DFT results

P-InS/ZrSe<sub>2</sub> with GaSe-type InS above ZrSe<sub>2</sub>, AbC BccB stacking, stacking order: bottom → top, anions: uppercase, in-plane lattices: strained to match by r²SCAN+rVV10 (remark: not checked against measurements) -> energy relative to AbC AbbA stacking 13.57 meV per unit cell, interlayer spacing between the facing atomic planes 3.155 Å, electrostatic potential step (vacuum above minus below) -38.5 mV, interlayer shear mode of rigid layers 12.1 cm-1, interlayer breathing mode of rigid layers 28.5 cm-1, electron transfer from the lower layer to the upper 0.97 ×10¹² cm⁻²
a parallel bilayer of GaSe-type AlSe on SnS2 midway between AbC AbbA and AbC BccB stacking, sites lettered from the bottom, anions in capitals, strained to a common lattice by LDA (remark: not checked against measurements) -> energy relative to AbC AbbA stacking 17.17 meV per unit cell, interlayer spacing between the facing atomic planes 3.107 Å, electrostatic potential step (vacuum above minus below) 133.6 mV